formula & space group & theory & theoretical bandgap [eV] \\
\hline
Ac₂TcO₄ & I4/mmm & r2SCAN+rVV10 & 1.08 \\
lithium hafnate (Li₂HfO₃) & C2/c & r2SCAN0 & 7.20 \\
KMgI₃ & P6₃/mmc & HSE06 & 3.67 \\
gold monoiodide (AuI) & P4₂/ncm & HSE06 & 2.37 \\
K₄(CO₃)(O₂) & P1̄ & r2SCAN & 2.87 \\
NaZn2AlSe4 & R-3m & HSE06 & 2.66 \\
LiAcSe₂ & P3m1 & r2SCAN+rVV10 & 3.06 \\
Co₂S & Fm3̄m & PBE & 0.00 \\